We ran r²SCAN on LuInO3 (space group P6_3cm) and found that its lattice thermal conductivity along a at 300 K by the Boltzmann equation in r2SCAN is 8.82 W/(m K), its lattice thermal conductivity along b at 300 K by the Boltzmann equation in r2SCAN is 8.82 W/(m K), its lattice thermal conductivity along c at 300 K by the Boltzmann equation in r2SCAN is 10.66 W/(m K), its free path beyond which half of the heat is carried at 300 K by the Boltzmann equation in r2SCAN is 115.7 nm, its mean lattice thermal conductivity with one isotope of each element at 300 K by the Boltzmann equation in r2SCAN is 9.50 W/(m K) and its share of the heat-carrying phonons' scattering that is by four-phonon collisions at 300 K by the Boltzmann equation in r2SCAN is 3.9 %.

When Ho2O2S (holmium oxysulfide) (space group P-3m1) is calculated with r2SCAN+rVV10, the shear modulus is 76 GPa and the Young's modulus is 194 GPa.

When In5Se8 (space group F-43m) is calculated with r2SCAN+rVV10, the volume is 26.7 Å³ per atom.

When ZnTi6N4 (space group P6_3/mmc) is calculated with r²SCAN (remark: the magnetic order is undecided), the largest atomic moment is 0.11 μB, the magnetisation is 0.05 T, the size of the spin polarisation at Fermi level is 13 % and the lead of parallel spins over the best other order is 2 meV per magnetic atom.

We ran r²SCAN on BaAs (space group P-62m) and found that its lattice thermal conductivity along a at 300 K by the Boltzmann equation in r2SCAN is 2.23 W/(m K), its lattice thermal conductivity along b at 300 K by the Boltzmann equation in r2SCAN is 2.23 W/(m K), its lattice thermal conductivity along c at 300 K by the Boltzmann equation in r2SCAN is 2.10 W/(m K), its free path beyond which half of the heat is carried at 300 K by the Boltzmann equation in r2SCAN is 21.1 nm, its mean lattice thermal conductivity with one isotope of each element at 300 K by the Boltzmann equation in r2SCAN is 2.19 W/(m K) and its share of the heat-carrying phonons' scattering that is by four-phonon collisions at 300 K by the Boltzmann equation in r2SCAN is 7.6 %.

When Mg6VO8 (space group Fm-3m) is calculated with r2SCAN+U, the shear modulus is 95 GPa and the Young's modulus is 235 GPa.

We ran Boltzmann equation in the hybrid HSE06 on CrP2O7 (space group P2_1) (temperature: 300) and found that its mean width of the phonons, as a share of their frequency, at 300 K by the Boltzmann equation in HSE06 is 1.49 % and its share of the lattice thermal conductivity that is tunnelling between modes at 300 K by the Boltzmann equation in HSE06 is 7.02 %.

When In3O3(BO3) (space group Cm) is calculated with an optimally tuned hybrid (PBE-based), the tuned share of exact exchange at short range is 23.9 % and the spread of the Wannier function that it's tuned on is 1.41 Å².